Computed values

Si-C bond rupture in the Si(OH)₃-C₆H₅ model cluster by acid hydrolysis with H₃O⁺(aq), representing a pristine or plasma-processed low-k film, 1 M etchant, +3 explicit H2O, direct reaction, no adduct formed by ωB97M-V/SMD//B3LYP-D4 (remark: this method missed its lab check; the change with temperature is unreliable; probably too high, as the hydronium must stay beside the bond) → Gibbs energy barrier at 80 °C (largest rise from the reactants or any minimum reached first) 141.2 kJ/mol, log10 of the Eyring rate per bond in s⁻¹ (80 °C, 1 mol/L of etchant) -8.0, Gibbs energy barrier at 160 °C (largest rise from the reactants or any minimum reached first) 157.6 kJ/mol, log10 of the Eyring rate per bond in s⁻¹ (160 °C, 1 mol/L of etchant) -6.1
m-HfO₂, Cu interstitial, net charge +1 e by PBEsol → distance from Cu to O (the nearest O) 1.89 Å, stretching force constant between Cu and O (the nearest O) 10.5 eV/Å², distance from Cu to O (the 2nd nearest O) 1.95 Å, stretching force constant between Cu and O (the 2nd nearest O) 6.7 eV/Å², distance from Cu to O (the 3rd nearest O) 1.97 Å, stretching force constant between Cu and O (the 3rd nearest O) 6.9 eV/Å²
O vacancy near the interface of amorphous SiO₂ on one-layer MoS₂, z = 4.1 Å into a-SiO₂ (z = 0 at interface 1), bonding neighbors: 2 Si by TASK (remark: one site in one model; one charge is only metastable; includes a wider rearrangement of the stack; the same calculation in HSE06 missed its lab check) → transition level above valence band of monolayer MoS2 (+2/0) -0.98 eV
Si4O5N2 on Si(001), O atom (bonded to 2 Si at 1.61 to 1.68 Å with an angle of 119°; 3.2 Å from the defect's centre; 0.6 Å into the Si from the interface) at a Si dangling bond (backed by three Si, a model of the Pb1 centre) with P in place of the Si (charge 0; 0.9 Å into the Si from the interface) in a stack by r2SCAN ΔSCF on HSE06 geometries (remark: atoms' shifts narrowly missed their lab check; one small model of the interface; includes this model's interface dipole) → core-level O 1s binding-energy shift (relative to the mean line inside the amorphous Si4O5N2 without the defect) -1.33 eV
O₆Pb₂TiZr (space group R3m), Ir-for-Pb substitution, Wyckoff 3a site, 9-fold coordinated by O, mean neighbour distance 2.77 Å by r2SCAN (remark: a lower state may be missing; the spin is unsure) → unpaired electrons (charge +4) 3, unpaired electrons (charge +2) 3, unpaired electrons (charge +1) 2, unpaired electrons (charge 0) 1, unpaired electrons (charge -1) 0.0, local moment on the Ir atom (charge +4, in its PAW sphere) 1.41 μB
reactant complex of the gas-phase ligand exchange Sc(MeCp)3 + AlCl3 → Sc(MeCp)2Cl + Al(MeCp)Cl2, singlet state by ωB97M-V//ωB97X-D3(BJ) (remark: not checked against measurements) → enthalpy at 298 K relative to the separated reactants -123.3 kJ/mol
GaN (space group P6₃mc), Ga knock-on, wurtzite, PKA bonded to 4 N, 192-atom supercell at 0 K, recoil along [-0.7 1 -0.3 0.12], 50° from the nearest bond direction, impact parameter 0.8 Å to the Ga atom 3.1 Å ahead by r2SCAN molecular dynamics (remark: not checked against measurements; from the kinematics of one head-on collision with a free atom) → minimum H ion energy to give the threshold recoil (for any lasting damage) 609 eV, minimum He ion energy to give the threshold recoil (for any lasting damage) 167 eV, minimum B ion energy to give the threshold recoil (for any lasting damage) 73.6 eV, minimum F ion energy to give the threshold recoil (for any lasting damage) 50.8 eV, minimum Ar ion energy to give the threshold recoil (for any lasting damage) 36.9 eV, minimum As ion energy to give the threshold recoil (for any lasting damage) 34.2 eV
MoS2, recoiling S atom, 2H polytype, bonded to 3 Mo, 150-atom cell at 0 K, at r2SCAN+rVV10's lattice, kicked along [0.8 -1 0.2 -0.14], 60° from pointing at a bonded neighbour, on a line that passes 1.4 Å from the S atom 2.8 Å ahead by r2SCAN molecular dynamics (remark: not checked against measurements; from the kinematics of one head-on collision with a free atom) → minimum H ion energy to give the threshold recoil (for any lasting damage) 106 eV, minimum He ion energy to give the threshold recoil (for any lasting damage) 31.7 eV, minimum B ion energy to give the threshold recoil (for any lasting damage) 16.6 eV, minimum F ion energy to give the threshold recoil (for any lasting damage) 13.4 eV, minimum Ar ion energy to give the threshold recoil (for any lasting damage) 12.7 eV, minimum As ion energy to give the threshold recoil (for any lasting damage) 14.9 eV
Si–N bond cleavage in Si(NH₂)₃-NH₂ (silicon nitride cluster model) via acid hydrolysis with aqueous H₃O⁺, microsolvated with 1 extra H2O, 1 mol·L⁻¹ etchant, associative (via adduct) by ωB97M-V/C-PCM//B3LYP-D4 (remark: this method missed its lab check; with so few waters the separated reactants lie too high, so the etchant seems too reactive) → Gibbs energy of the product complex relative to the separated reactants (25 °C) -174.9 kJ/mol
In₂O₃ in the amorphous state, reaction In-O + NH3 → In-NH2 + H-O of one molecule with one In-O bond, one typical site with d(In–O) = 2.24 Å, CN(attacked In) = 6 O, CN(leaving O) = 4 In, ∠In–O–In = 99°, 100° and 103° to this bond by r2SCAN+rVV10 (remark: barely checked against measurements; a learned potential made the glass; other bonds change too; probably about 0.2 eV too low, to judge by coupled cluster on molecules; the search is unsure in glasses with a metal; includes the molecule's move from another atom, where it may react more easily; the attacked bond doesn't fully break) → activation barrier (from the molecule's lowest state beside the bond) 0.92 eV
reaction Si2H6* → 2 SiH3* on Si-terminated CoSi2(111) precovered with 0.7 iPr-dad per nm², 1.49 nm² cell, iPr-dad: 1,4-diisopropyl-1,4-diazabutadiene by harmonic transition-state theory on optB88-vdW//rev-vdW-DF2 (remark: the same calculation in rev-vdW-DF2 missed its lab check on clean surfaces' barriers) → log10 of the forward rate constant in s⁻¹ (200 °C) 2.1, log10 of the forward rate constant in s⁻¹ (300 °C) 3.8, log10 of the forward rate constant in s⁻¹ (400 °C) 4.9, log10 of the backward rate constant in s⁻¹ (300 °C, per site at unit coverages) -6.8, log10 of the reaction probability per collision from the gas (300 °C, if the layer doesn't block it) -6.6
SiO₂/4H-SiC(112̄0) interface, C atom (bonded to 4 Si at 1.83 to 1.90 Å; 3.1 Å from the defect's centre; 2.2 Å into the 4H-SiC from the interface) at Si on C's site (charge 0; 3.7 Å into the 4H-SiC from the interface) in a stack by HSE06 ΔSCF (remark: atoms' shifts narrowly missed their lab check; one small model of the interface) → core-level C 1s binding-energy shift (relative to the mean line inside the 4H-SiC without the defect) -0.01 eV
gaseous Ru(CO)(tBu-dad), name: carbonyl(1,4-di-tert-butyl-1,4-diazabutadiene)ruthenium by binary-encounter-Bethe (BEB) theory on G0W0 levels//ωB97X-D3(BJ) (remark: not checked against measurements; a ground state's spin is unsure) → total electron-impact ionization cross section at 50 eV 42.2 Å², total electron-impact ionization cross section at 70 eV 44.4 Å², total electron-impact ionization cross section at 100 eV 43.1 Å², total electron-impact ionization cross section at 200 eV 34.2 Å², total electron-impact ionization cross section at 500 eV 20.1 Å², total electron-impact ionization cross section at 1000 eV 12.2 Å²
AsGa (space group F4̄3m), Li interstitial at the Ga-core 90° Shockley partial dislocation, Burgers vector 1/6⟨112⟩, line along ⟨110⟩, glide plane (111), core structure: glide set, with the double-period reconstruction, one defect per 16.0 Å of line by r2SCAN → distance from Li to its nearest atom (at the core, charge +1) 2.63 Å, Löwdin charge of Li (at the core, charge +1) 0.77 e, distance of its best site from the core's centre (charge +1) 1.6 Å, excess Voronoi volume of its best site in the clean core (charge +1) 2.9 %
single CuInP₂S₆-type layer of CuYP₂S₆, nonpolar reference, fully relaxed by r2SCAN+rVV10 (remark: not checked against measurements) → energy relative to the polar form 172.07 meV per 10-atom cell
surface reaction SiH₂Cl₂* → SiHCl₂* + H* on the (110) face of CsCl-type RuSi with mixed Ru–Si termination and 16.5 preadsorbed Ru per nm², lateral cell area: 0.97 nm² by RPBE//rev-vdW-DF2 (remark: the surface itself rearranges; the program warned about an electronic state; no saddle was found on the path; it binds differently on the clean surface; further bonds break past the saddle; the top lies below the separated reactants or products) → energy of the proposed path's top less that on the clean surface, both relative to the gas 0.55 eV
Al₂Au (space group Fm3̄m), Os-for-Au substitution by optB86b-vdW on r2SCAN geometries (remark: not checked against measurements) → solution energy (against bulk Os and bulk Au) 0.49 eV
ZrO₂(001) (monoclinic, hydroxylated, bridging OH at 7.5 nm⁻²), C atom (in CH3AlCl; bonded to 3 H and Al) of the adsorbed product of the step O-H* + AlMe2Cl → O-AlMeCl* + CH4, areal coverage of 0.93 per square nanometer by r2SCAN on r2SCAN+rVV10 geometries (remark: the product may have lower forms) → Bader charge of C (ground state) -0.72 e, Bader charge of C (with the core hole, counting its charge) -1.35 e, adsorbate's gain of Bader electrons with the core hole (which overstates the charge transfer) 0.13
wurtzite ZnO (space group P63mc), C on O's site, net spin 1 μB at charge +3 and 0 μB at charge +2, in a metastable form at charge +3 by DD-r2SCAN (remark: one charge is never the lowest (negative U); such values missed their lab check) → emission width at 0 K (electron capture at charge +3) 0.36 eV
Y₂O₃(111) (bixbyite, Ia-3, fluorinated surface, 3.1 F/nm²), ligand transfer F* + SiHCl(CH3)2 → Cl* + SiHF(CH3)2, which hands Cl to a top Y atom (originally bonded to 3 O and 3 F), A = 1.94 nm² per surface cell by transition-state theory on ωB97M-V//r2SCAN+rVV10 (remark: r2SCAN+rVV10 missed its lab check on barriers; the reagent may bind far more strongly at the surface's O) → log10 of the rate constant of crossing the barrier in s⁻¹ (from the adsorbed state, 150 °C) -0.6, log10 of the rate constant of crossing the barrier in s⁻¹ (from the adsorbed state, 250 °C) 1.8, log10 of the rate constant of crossing the barrier in s⁻¹ (from the adsorbed state, 350 °C) 3.5
amorphous In-Ga-Zn-O (In:Ga:Zn = 1:3:6), Zn atom (bonded to 5 O; to 4 O without the defect; 2.40 Å from the defect) at interstitial H (charge -1; as a hydroxyl; nearest metals Zn at 2.4 Å, In at 2.6 Å, Ga at 2.6 Å, Ga at 2.6 Å and Zn at 2.7 Å) by LAK on r2SCAN geometries (remark: such values missed their lab check; a learned potential made the glass; metals trap two of the electrons, and in HSE06 such forms are almost never as stable as charge +1) → quadrupole coupling C_Q of ⁶⁷Zn -37.3 MHz
Hf₀.₅Zr₀.₅O₂ in the tetragonal P42/nmc phase with 9.38% aluminum and 9.38% vanadium substitution on the cation sublattice, fully relaxed, single Hf₁₃Zr₁₃Al₃V₃O₆₄ SQS by PBEsol (remark: not checked against measurements; the tetragonal cell is distorted, and is tetragonal only on average) → theoretical band gap (counting any defect levels) 2.13 eV
initially bare Si(111), with adatoms and rest atoms (2×2), after adsorbing 7.8 HCl per nm², 1.53 nm² cell by HSE06//r2SCAN+rVV10 (remark: a rebuilt layer, which a real surface needn't reach; r2SCAN+rVV10 missed its lab check on level shifts) → highest occupied level of the slab's upper half (relative to vacuum) -6.14 eV, lowest unoccupied level of the slab's upper half (relative to vacuum) -4.36 eV
lattice diffusion of Re in Ru by r2SCAN (remark: this method missed its lab check) → migration barrier of the pair of substitutional Re and a vacancy on Ru sites 2.46 eV
4H-CSi, As-for-Si substitution neighboring a Mg-for-Si substitution, 4H polytype, charge -1, C1 symmetry, local vibrational mode: the 5th highest of 5, mostly of atoms other than the defect's Mg, in a phonon gap by r2SCAN (remark: the structure may be metastable in r2SCAN) → share of the mode's kinetic energy (on a C 2.09 Å from the defect's Mg) 0.69, share of the mode's kinetic energy (on the defect's Mg) 0.09
clean Ti(0001) surface, surface Ti atom (bonded to H and 10 Ti, and to O and C of the adsorbate; 0.1 Å above the adsorbate-free surface's top heavy atom) beside reacted acetylacetone (enol) (split into C5H7O (on Ti), O (on Ti) and H (on Ti)), areal coverage of 0.84 per square nanometer by RPBE ΔSCF on r2SCAN+rVV10 geometries (remark: its lab check passed, but had no case like this; other products may be lower) → core-level Ti 2p3/2 binding energy (from the Fermi level, calibrated to one measured line) 453.92 eV, core-level Ti 2p3/2 binding-energy shift (relative to the substrate's own line) 0.19 eV
clean GaP (110), neutral Si atom on P's site, lateral cell area of 1.25 nm² by r2SCAN+rVV10 (remark: this method missed its lab check) → segregation energy from the sixth atomic layer to the top atomic layer (negative if favourable) -0.41 eV, segregation energy from the sixth atomic layer to the second atomic layer (negative if favourable) -0.16 eV, segregation energy from the sixth atomic layer to the third atomic layer (negative if favourable) -0.08 eV, segregation energy from the sixth atomic layer to the fourth atomic layer (negative if favourable) -0.06 eV
an O vacancy near the interface of GeO2 on Ge(110), 5.2 Å into the amorphous GeO2 from interface 1, at a site bonded to 2 Ge by HSE06 (remark: one site in one model) → net spin moment (charge state +1) 1 μB, shortest distance across the vacancy, Ge-Ge (charge state +1) 4.30 Å, largest Hirshfeld spin of one atom, on Ge (charge state +1) 0.56 μB
amorphous In-Ga-Zn-O (In:Ga:Zn = 5:1:6), O atom (bonded to 3 In and 1 Ga; to 3 In without the defect; 2.64 Å from the defect) at an O vacancy holding one H (charge -1; as H on metal; the missing O was bonded to 3 In and 1 Ga; nearest metals In at 2.2 Å, In at 2.6 Å, Ga at 2.7 Å, In at 2.8 Å and In at 3.3 Å) by LAK on r2SCAN geometries (remark: such values missed their lab check; a learned potential made the glass; it may ionize in a larger cell; metals trap two of the electrons, and in HSE06 such forms are almost never as stable as charge +1) → quadrupole coupling C_Q of ¹⁷O 2.45 MHz
free-standing (110)-cut membrane of rutile-structured SnO₂ (P42/mnm) comprising 4 cationic layers, 2 added O per 43 Å² on each face, bound as peroxide, 2×1 supercell by r2SCAN+rVV10 (remark: not checked against measurements) → mean bond length of O bound to 3 cations (at the surface) 2.11 Å, mean Bader charge of O bound to 3 cations (at the surface) -1.27 e, mean bond length of peroxide O bound to 1 cation (at the surface) 2.12 Å, mean Bader charge of peroxide O bound to 1 cation (at the surface) -0.52 e, mean bond length of peroxide O bound to 2 cations (at the surface) 2.14 Å, mean Bader charge of peroxide O bound to 2 cations (at the surface) -0.70 e
AlN, S-for-N substitution neighboring a vacancy on the N sublattice, charge +1, spin 1/2, about C1 symmetry, nucleus: N with 4 Al at 1.87 to 1.89 Å, 3.27 Å from the atom with the most spin, mean of 2 alike by DD-PBE0 on HSE06 geometries → isotropic ¹⁴N hyperfine coupling a 15.5 MHz, axial ¹⁴N hyperfine coupling b (A∥ = a + 2b) 2.14 MHz, quadrupole coupling eQVzz/h of ¹⁴N -0.17 MHz, net spin on the atom (in its Voronoi cell) 0.045 electrons
NTi (space group Fm3̄m), ordered substitutional alloy with B occupying 1/8 of the N sites, neutral Ti8N7B cell of symmetry Fm-3m, in tension along [100], other stresses relaxed by PBEsol → true tensile stress (at 15% tensile strain) 32.8 GPa, true tensile stress (at 17.5% tensile strain) 32.0 GPa